DFT results

When n-type carriers in orthorhombic calcium chloride [Pnnm] is calculated with r2SCAN with spin–orbit coupling, the absolute Seebeck coefficient S(T = 900 K) at doping level N = 1e+18 cm⁻³ is -696 μV/K, the absolute Seebeck coefficient S(T = 900 K) at doping level N = 1e+19 cm⁻³ is -499 μV/K, the absolute Seebeck coefficient S(T = 900 K) at doping level N = 1e+20 cm⁻³ is -310 μV/K and the absolute Seebeck coefficient S(T = 900 K) at doping level N = 1e+21 cm⁻³ is -165 μV/K.
We ran HSE06 with spin–orbit coupling on holes in GeIr2Se5 [P2/m] and found that its absolute Seebeck coefficient S(T = 900 K) at doping level N = 1e+18 cm⁻³ is 723 μV/K, its absolute Seebeck coefficient S(T = 900 K) at doping level N = 1e+19 cm⁻³ is 561 μV/K, its absolute Seebeck coefficient S(T = 900 K) at doping level N = 1e+20 cm⁻³ is 364 μV/K and its absolute Seebeck coefficient S(T = 900 K) at doping level N = 1e+21 cm⁻³ is 170 μV/K.
We ran HSE06 with spin–orbit coupling on holes in the valence band of lithium peroxide [C2/m] and found that its absolute Seebeck coefficient S(T = 900 K) at doping level N = 1e+18 cm⁻³ is 868 μV/K, its absolute Seebeck coefficient S(T = 900 K) at doping level N = 1e+19 cm⁻³ is 670 μV/K, its absolute Seebeck coefficient S(T = 900 K) at doping level N = 1e+20 cm⁻³ is 472 μV/K and its absolute Seebeck coefficient S(T = 900 K) at doping level N = 1e+21 cm⁻³ is 280 μV/K.
We ran r2SCAN with spin–orbit coupling on holes in the valence band of palladium tin sulfide (PdSnS₃) [C2/m] (remark: The undoped crystal's own electrons and holes change the coefficient by 10 μV/K or more up to 10¹⁸ per cm³ at 900 K, and the second set's often at heavier doping and lower temperature too. Those values hang on the gap, and on giving electrons and holes the same relaxation time. r2SCAN usually makes a gap too narrow. HSE06 gives these bands a gap of 1.97 eV) and found that its absolute Seebeck coefficient S(T = 900 K) at doping level N = 1e+18 cm⁻³ is 622 μV/K, its absolute Seebeck coefficient S(T = 900 K) at doping level N = 1e+19 cm⁻³ is 486 μV/K, its absolute Seebeck coefficient S(T = 900 K) at doping level N = 1e+20 cm⁻³ is 292 μV/K and its absolute Seebeck coefficient S(T = 900 K) at doping level N = 1e+21 cm⁻³ is 129 μV/K.
We ran r2SCAN with spin–orbit coupling on electrons in Cu2CdGeSe2S2 [Fmm2] (remark: The undoped crystal's own electrons and holes change the coefficient by 10 μV/K or more up to 10¹⁸ per cm³ at 600 K and up to 10¹⁹ at 900 K, and the second set's often at heavier doping and lower temperature too. Those values hang on the gap, and on giving electrons and holes the same relaxation time. r2SCAN usually makes a gap too narrow. HSE06 gives these bands a gap of 1.19 eV) and found that its absolute Seebeck coefficient S(T = 900 K) at doping level N = 1e+18 cm⁻³ is -202 μV/K, its absolute Seebeck coefficient S(T = 900 K) at doping level N = 1e+19 cm⁻³ is -199 μV/K and its absolute Seebeck coefficient S(T = 900 K) at doping level N = 1e+20 cm⁻³ is -117 μV/K.
We ran HSE06 with spin–orbit coupling on n-type carriers in ordered Ga₀.₅Al₁.₅O₃ [P1̄] and found that its absolute Seebeck coefficient S(T = 900 K) at doping level N = 1e+18 cm⁻³ is -510 μV/K, its absolute Seebeck coefficient S(T = 900 K) at doping level N = 1e+19 cm⁻³ is -314 μV/K and its absolute Seebeck coefficient S(T = 900 K) at doping level N = 1e+20 cm⁻³ is -137 μV/K.
We ran r2SCAN with spin–orbit coupling on n-type carriers in potassium silver tantalum sulfide (K₂AgTaS₄) [Fddd] and found that its absolute Seebeck coefficient S(T = 900 K) at doping level N = 1e+18 cm⁻³ is -770 μV/K, its absolute Seebeck coefficient S(T = 900 K) at doping level N = 1e+19 cm⁻³ is -572 μV/K, its absolute Seebeck coefficient S(T = 900 K) at doping level N = 1e+20 cm⁻³ is -374 μV/K and its absolute Seebeck coefficient S(T = 900 K) at doping level N = 1e+21 cm⁻³ is -178 μV/K.
When holes in the valence band of M-type lutetium tantalate is calculated with r2SCAN with spin–orbit coupling, the absolute Seebeck coefficient S(T = 900 K) at doping level N = 1e+18 cm⁻³ is 828 μV/K, the absolute Seebeck coefficient S(T = 900 K) at doping level N = 1e+19 cm⁻³ is 629 μV/K, the absolute Seebeck coefficient S(T = 900 K) at doping level N = 1e+20 cm⁻³ is 432 μV/K and the absolute Seebeck coefficient S(T = 900 K) at doping level N = 1e+21 cm⁻³ is 241 μV/K.
We ran r2SCAN with spin–orbit coupling on holes in the valence band of silver(I) chromate [Fd3̄m] (remark: The undoped crystal's own electrons and holes change the coefficient by 10 μV/K or more up to 10¹⁸ per cm³ at 900 K, and the second set's often at heavier doping and lower temperature too. Those values hang on the gap, and on giving electrons and holes the same relaxation time. r2SCAN usually makes a gap too narrow. HSE06 gives these bands a gap of 2.42 eV) and found that its absolute Seebeck coefficient S(T = 900 K) at doping level N = 1e+18 cm⁻³ is 775 μV/K, its absolute Seebeck coefficient S(T = 900 K) at doping level N = 1e+19 cm⁻³ is 614 μV/K, its absolute Seebeck coefficient S(T = 900 K) at doping level N = 1e+20 cm⁻³ is 417 μV/K and its absolute Seebeck coefficient S(T = 900 K) at doping level N = 1e+21 cm⁻³ is 228 μV/K.
We ran r2SCAN with spin–orbit coupling on electrons in LiGe [I41/a] (remark: The undoped crystal's own electrons and holes change the coefficient by 10 μV/K or more up to 10²⁰ per cm³ at 300 K, up to 10²¹ at 600 K and up to 10²¹ at 900 K, and the second set's often at heavier doping and lower temperature too. Those values, of which some even have their sign reversed, hang on the overlap, and on giving electrons and holes the same relaxation time. r2SCAN can close a real gap. HSE06 gives these bands no gap) and found that its absolute Seebeck coefficient S(T = 900 K) at doping level N = 1e+18 cm⁻³ is 2 μV/K, its absolute Seebeck coefficient S(T = 900 K) at doping level N = 1e+19 cm⁻³ is 1 μV/K, its absolute Seebeck coefficient S(T = 900 K) at doping level N = 1e+20 cm⁻³ is -14 μV/K and its absolute Seebeck coefficient S(T = 900 K) at doping level N = 1e+21 cm⁻³ is -76 μV/K.
We ran r2SCAN with spin–orbit coupling on holes in Li5NCl2 [R-3m] and found that its absolute Seebeck coefficient S(T = 900 K) at doping level N = 1e+18 cm⁻³ is 730 μV/K, its absolute Seebeck coefficient S(T = 900 K) at doping level N = 1e+19 cm⁻³ is 532 μV/K, its absolute Seebeck coefficient S(T = 900 K) at doping level N = 1e+20 cm⁻³ is 334 μV/K and its absolute Seebeck coefficient S(T = 900 K) at doping level N = 1e+21 cm⁻³ is 139 μV/K.
When electrons in LaMgB3O7 [Cmme] is calculated with r2SCAN with spin–orbit coupling, the absolute Seebeck coefficient S(T = 900 K) at doping level N = 1e+18 cm⁻³ is -798 μV/K, the absolute Seebeck coefficient S(T = 900 K) at doping level N = 1e+19 cm⁻³ is -600 μV/K, the absolute Seebeck coefficient S(T = 900 K) at doping level N = 1e+20 cm⁻³ is -402 μV/K and the absolute Seebeck coefficient S(T = 900 K) at doping level N = 1e+21 cm⁻³ is -201 μV/K.
We ran r2SCAN with spin–orbit coupling on holes in the valence band of barium molybdenum oxide (Ba₃MoO₆) [P2₁/c] (remark: The holes are so heavy that they may hop rather than move in bands, which the calculation assumes) and found that its absolute Seebeck coefficient S(T = 900 K) at doping level N = 1e+18 cm⁻³ is 835 μV/K, its absolute Seebeck coefficient S(T = 900 K) at doping level N = 1e+19 cm⁻³ is 637 μV/K, its absolute Seebeck coefficient S(T = 900 K) at doping level N = 1e+20 cm⁻³ is 438 μV/K and its absolute Seebeck coefficient S(T = 900 K) at doping level N = 1e+21 cm⁻³ is 239 μV/K.
We ran r2SCAN with spin–orbit coupling on holes in the valence band of strontium selenide (SrSe₂) [I4/mcm] (remark: The undoped crystal's own electrons and holes change the coefficient by 10 μV/K or more up to 10¹⁸ per cm³ at 900 K, and the second set's often at heavier doping and lower temperature too. Those values hang on the gap, and on giving electrons and holes the same relaxation time. r2SCAN usually makes a gap too narrow. HSE06 gives these bands a gap of 1.47 eV) and found that its absolute Seebeck coefficient S(T = 900 K) at doping level N = 1e+18 cm⁻³ is 427 μV/K, its absolute Seebeck coefficient S(T = 900 K) at doping level N = 1e+19 cm⁻³ is 386 μV/K, its absolute Seebeck coefficient S(T = 900 K) at doping level N = 1e+20 cm⁻³ is 202 μV/K and its absolute Seebeck coefficient S(T = 900 K) at doping level N = 1e+21 cm⁻³ is 75 μV/K.
When n-type carriers in intermetallic BaCaSn [Pnma] is calculated with r2SCAN with spin–orbit coupling (remark: The undoped crystal's own electrons and holes change the coefficient by 10 μV/K or more up to 10¹⁸ per cm³ at 600 K and up to 10¹⁹ at 900 K, and the second set's often at heavier doping and lower temperature too. Those values hang on the gap, and on giving electrons and holes the same relaxation time. r2SCAN usually makes a gap too narrow. HSE06 gives these bands a gap of 0.57 eV), the absolute Seebeck coefficient S(T = 900 K) at doping level N = 1e+18 cm⁻³ is -193 μV/K, the absolute Seebeck coefficient S(T = 900 K) at doping level N = 1e+19 cm⁻³ is -263 μV/K, the absolute Seebeck coefficient S(T = 900 K) at doping level N = 1e+20 cm⁻³ is -188 μV/K and the absolute Seebeck coefficient S(T = 900 K) at doping level N = 1e+21 cm⁻³ is -94 μV/K.
We ran r2SCAN with spin–orbit coupling on n-type carriers in AlPSe₄ [P4̄2c] and found that its absolute Seebeck coefficient S(T = 900 K) at doping level N = 1e+18 cm⁻³ is -619 μV/K, its absolute Seebeck coefficient S(T = 900 K) at doping level N = 1e+19 cm⁻³ is -421 μV/K and its absolute Seebeck coefficient S(T = 900 K) at doping level N = 1e+20 cm⁻³ is -229 μV/K.